r²SCAN on HSE06 geometries run on monoclinic HfO2 in P21/c, C on O's site next to In on Hf's site, charge 0, spin 1/2, on the O site with 3 Hf at a mean 2.08 Å, about C1 symmetry finished: total carbon spin population = 0.75 electrons, total hafnium spin population = 0.05 electrons, total indium spin population = 0.00 electrons, total oxygen spin population = 0.20 electrons
PBEsol on HSE06 geometries run on 4H-SiC in P6_3mc, no. 186, substitutional Cl impurity at the C site adjacent to antisite Si on the C sublattice, 4H phase, S = 1/2 center at the C h site and C k site, net charge +2 e, local symmetry close to Cs finished: total carbon spin population = 0.29 electrons, total chlorine spin population = 0.02 electrons, total silicon spin population = 0.69 electrons